compound, space group, system, method, remark, result
Mg5In2Sn2 (001), C2/m, 18.5 Å thin film, r2SCAN+SOC, -, density of states within about 0.2 eV of the Fermi energy 0.347 states/eV per atom
SrAgSi, P6_3/mmc, "C_i× center, relative to the pure elements, supercell of 24 atoms", vdW-DF3-opt2, doubtful: it includes the strain energy of another functional's geometry, ΔEf 2.11 eV
ZrBr2, R-3, -, GGA-PBEsol, -, cell volume per atom 26.8 Å³/atom
Ba3Au3Ag2, Cmcm, "(010) surface, 11.6 Å film", HSE, -, calculated E_gap 0.00 eV
Na2CdSnS4, I-4, -, r²SCAN, -, calculated E_gap 2.45 eV
Ba4O3, P-43m, -, evGW0@r2SCAN, -, calculated widest band gap in the vicinity of the Fermi level 0.779 eV; calculated energy gap between occupied and unoccupied states 0.334 eV
TaNi2Si2, Fmmm, -, r²SCAN, -, cell volume per atom 12.7 Å³/atom
Sc5Fe, C2/m, -, GGA-PBEsol, -, cell volume per atom 20.7 Å³/atom
LiNbO3-type ZnTiO3, R3c, "Pb_Zn center, substitution level 1/8", MACE-MPA-0 (machine-learned potential), -, substitutional energy 1.73 eV
LiH4AsCO3, P2_1/c, -, rVV10, -, conduction-band effective mass 0.55 mₑ
ZrAg4, -, "(001) film, about 14 Å thick ({110} on the underlying cubic axes), with Cu for the outermost Ag", HSE, doubtful, work function 3.64 eV
ordered GeS0.5Te0.5 (110), P2_1/m, 13.1 Å thin film, PET-OMAD-S (machine-learned potential), -, surface energy σ 0.31 J/m2
Ta3W2Fe, P4/mmm, "V_W× center, calculated in a cell of 24 atoms", r²SCAN, -, maximum displacement of a host atom from its unrelaxed position 0.051 angstrom
ZrAuAl2, P4/mmm, "Li_Au center, substitution level 1/8", GGA-PBEsol, -, substitutional energy 1.11 eV
AgCuNiSn, P2_1/m, "V_Cu× center, calculated in a cell of 32 atoms", HSE, -, density of states within about 0.4 eV of the Fermi energy 0.277 states/eV per atom
MgLa2ZrO6 (010), P2_1/c, 11.5 Å thin film, HISS+SOC, -, EA 1.66 eV